Computed values

Cu (Fm-3m), Mg-C pair (Mg on Cu's site and interstitial C), 108-site supercell
functional: RPBE on rescaled r2SCAN geometries
remark: not checked against measurements; only an order of magnitude, with no vibrational entropy
log10 of the equilibrium pairing constant (the pairs' concentration over the product of the lone atoms', all per host atom, in dilute solution at 100 °C): 2.5
log10 of the equilibrium pairing constant (the pairs' concentration over the product of the lone atoms', all per host atom, in dilute solution at 400 °C): 2.0

Ir (Fm-3m, No. 225), Cu_Ir-C_i pair, periodic simulation cell of 108 sites
functional: r2SCAN meta-GGA
remark: not checked against measurements; only an order of magnitude, with no vibrational entropy
log10 of the equilibrium pairing constant (the pairs' concentration over the product of the lone atoms', all per host atom, in dilute solution at 100 °C): 6.6
log10 of the equilibrium pairing constant (the pairs' concentration over the product of the lone atoms', all per host atom, in dilute solution at 400 °C): 4.0

Al (Fm-3m, No. 225), Si_Al-O_i pair, periodic simulation cell of 108 sites
functional: PBEsol on rescaled r2SCAN geometries
remark: not checked against measurements; takes r2SCAN's k-mesh correction, which is too large for this functional; may not be converged with the k-mesh; only an order of magnitude, with no vibrational entropy
log10 of the equilibrium pairing constant (the pairs' concentration over the product of the lone atoms', all per host atom, in dilute solution at 100 °C): 1.4
log10 of the equilibrium pairing constant (the pairs' concentration over the product of the lone atoms', all per host atom, in dilute solution at 400 °C): 1.2